HISS run on Si dangling bond (backed by two Si and one O) near the interface of SiO2 on Si(001) (model 3), z = 0.8 Å into Si, with z = 0 at interface 2 (remark: one site in one model; the same calculation in HSE06 failed its lab check) finished: transition level above valence band of Si (+1/0) = 0.68 eV